At the ωB97M-V//ωB97X-D3(BJ) level, the gas-phase dissociative ionization e⁻ + YCl3(SMe2) → YCl3⁺ + Me2S + 2 e⁻ (remark: not checked against measurements) shows a reaction threshold energy from thermochemistry at 0 K of 11.86 eV. At the r²SCAN level, β-Ga2O3 (C2/m) with Ti on 8.33% of the Ga sites (3.2×10²¹ cm⁻³) (periodic array of neutral dopants, site beside 6 O, at the undoped r2SCAN lattice, no spin-orbit coupling) (remark: not checked against measurements; dopant states pin the Fermi level, so the carrier count is an estimate) shows a mean energy of the lowest majority-spin Ti d level in the conduction band (above the valence band edge) of 3.41 eV, a bottom of the lowest majority-spin Ti d level in the conduction band (above the valence band edge) of 3.28 eV, a top of the lowest majority-spin Ti d level in the conduction band (above the valence band edge) of 3.48 eV, an occupancy f of the lowest Ti-d level in the CB (majority spin) of 96 % and a share on Ti of the lowest majority-spin Ti d level in the conduction band of 88 %. At the r²SCAN+rVV10 level, polar o-Hf0.5Zr0.5O2 with 6.25% of the cations replaced by Ti ((111)-oriented film at +2% epitaxial strain, biaxial, one Hf15Zr15Ti2O64 special quasirandom structure, uniform switching in which polar layers become spacers and vice versa) (remark: another path to the same state is lower) shows a transition-state cell volume normalized per cation site of 35.46 Å3 and a calculated band gap (at the transition state) of 3.8 eV. At the ωB97M-V//r²SCAN+rVV10 level, the reaction N-H* + Hf(NEtMe)4 → N-Hf(NEtMe)3* + HNEtMe (Hf(NEtMe)4 = tetrakis(ethylmethylamido)hafnium) on amorphous Si2N2O (1.7 NH2/nm², 3.4 OH/nm², 3.4 NH/nm²) (1.18 nm² of surface per supercell) (remark: not checked against measurements; its edge-sharing tetrahedra may be unusually reactive; one patch of a glass that a learned potential made; the slab has a lower form) shows a ΔE_rxn (separated reactants → separated products) of -1.18 eV and an energy of the separated products relative to the separated reactants, with surface annealing of -1.37 eV.